underdense amorphous InGaZnO4 of density 5.24 g/cm³, In atom (neighbours O at 2.11, 2.12, 2.14, 2.17 and 2.18 Å; nearest metal Zn at 3.02 Å; 3.35 Å from the defect) at interstitial H (charge 0; as H on metal; nearest metals Zn at 1.7 Å, Zn at 2.3 Å, Zn at 2.9 Å, Ga at 3.1 Å and In at 3.4 Å) / DFT (r2SCAN) (remark: a learned potential made the glass; this method's Ga and In couplings were 30 to 70% too small in two measured radicals; the isotropic part lacks core polarization; this form is never the stable one in HSE06) / isotropic ¹¹⁵In hyperfine coupling: -26.7 MHz / principal ¹¹⁵In hyperfine value (smallest in size): -26.0 MHz / principal ¹¹⁵In hyperfine value (middle in size): -26.4 MHz / principal ¹¹⁵In hyperfine value (largest in size): -27.6 MHz